Simulation summary

Crystal; Space group; Theory; E_f [eV atom⁻¹]
Ti2WCr2B5; R-3m; PBE; -0.29
WTa2Ge6; C222; PET-MAD-S 1.6 (machine-learned potential); -0.06
SnZn3O4; Cm; PBEsol; -1.30
barium fluorohydride; F-43m; LDA; -2.35